Computed values

r2SCAN ΔSCF on r2SCAN+rVV10 geometries run on Ir(111) with a quarter monolayer of O adsorbed at fcc hollows in a (2×2) pattern, surface Ir atom (bonded to 9 Ir, and to N of the adsorbate; 1.1 Å below the adsorbate-free surface's top heavy atom) beside intact adsorbed SiH3(NMe2), coverage 0.98 per nm² (remark: its lab check passed, but had no case like this; at best metastable, as a reacted form is lower) finished: Ir 4f7/2 core-level binding energy relative to EF (calibrated against one experimental peak) = 60.39 eV, binding energy offset of the iridium 4f7/2 photoemission peak from the substrate's own peak = -0.41 eV, Ir 4f7/2 CLS in the initial-state approximation, relative to the substrate peak = -0.50 eV, final-state contribution to the Ir 4f7/2 core-level shift relative to the substrate peak = 0.09 eV